DFT results

wurtzite Al₀.₇₅Y₀.₂₅N(0001) film sandwiched between N-terminated HfN(111) electrodes under short-circuit conditions, film thickness 8 cation layers, ordered zigzag chains of the minor cation, B1-HfN constrained to the film's in-plane lattice, abrupt junctions, one domain, polarization towards the junction considered
functional: r2SCAN+rVV10
remark: not checked against measurements; an electrode reconstructed
out-of-plane separation Δz between the film's outermost cations and the electrode's terminating plane: 2.01 Å
corrugation of the electrode plane nearest the film: 0.21 Å
areal charge density σ of the nearer electrode half from Bader analysis: -4.98 e/nm²
mean QTAIM charge of the outermost N atoms in the film: -2.27 e
maximum N–cation rumpling at the film's termination (positive for N outward): -0.39 Å